{"formula": "BAl3P2As2", "sg": "P3m1", "case": "neutral O interstitial, 32-atom cell, from the pure elements", "xc": "DFT-r2SCAN", "E_form [eV]": -2.68}
{"formula": "Ga2AlAs2Sb", "sg": "Imm2", "xc": "DFT-PBEsol", "calculated largest energy gap near the Fermi level [eV]": 0.394, "calculated energy of the lowest unoccupied state relative to the highest occupied state [eV]": 0.394}
{"formula": "ScGa3O6", "sg": "R-3", "xc": "MACE-MPA-0+D3(BJ) (machine-learned potential)", "elastic tensor component C44 [GPa]": 58.48, "frequency of the highest optical mode at Γ in the computed cell [1/cm]": 653.1, "E_mix (ref. Ga2O3 and Sc2O3, both R-3) [meV per atom]": 16.83, "VRH Poisson's ratio": 0.284, "isotropic aggregate VP [km/s]": 7.054, "speed of sound (shear waves, polycrystal) [km/s]": 3.871}
{"formula": "ordered BaSe0.75S0.25", "sg": "Pm-3m", "xc": "PET-OMat-S (machine-learned potential)", "cell volume per atom [Å^3/atom]": 36.5}
{"formula": "ordered HgSe0.5Te0.5", "sg": "R3m", "xc": "DFT-PBEsol", "a-axis lattice constant [Å]": 4.476, "c-axis length [Å]": 21.98}
{"formula": "ordered Ba0.5Sr0.5HfO3", "sg": "Fm-3m", "xc": "WC", "calculated electronic band gap [eV]": 3.61}
{"formula": "RuPdSi4(11-20)", "sg": "R-3m", "case": "8.0 Å film", "xc": "DFT-PBE", "remark": "doubtful: the cells may differ in a second way, such as a distortion that only some of them made, so their differences needn't come from the stated change", "work function φ [eV]": 4.76}
{"formula": "CaB6", "sg": "Pm-3m", "case": "(110) surface, 14.6 Å film", "xc": "DFT-r2SCAN", "calculated electronic band gap [eV]": 0.00, "lab value": "bulk CaB6 (Pm-3m): band gap = 1.0 eV"}
{"formula": "ordered Na0.5Li0.5NbO3", "sg": "R3", "case": "V_{Li}[0] defect, 40-atom cell, from the pure elements", "xc": "PET-OMat-S (machine-learned potential)", "E_form [eV]": 3.88}
{"formula": "tetragonal LiH2N", "case": "V_{Li}[0] defect (14-fold site), 32-atom cell, from the pure elements", "xc": "DFT (LDA)", "remark": "doubtful: it includes the strain energy of another functional's geometry", "E_form [eV]": 3.65}
{"formula": "PbGeCSi", "sg": "R3m", "xc": "DFT-r2SCAN", "density of states N(E) averaged over approximately EF ± 0.4 eV [states/eV per atom]": 0.066}
{"formula": "TaNbWC3", "sg": "Imm2", "xc": "DFT-PBE", "calculated electronic band gap [eV]": 0.00}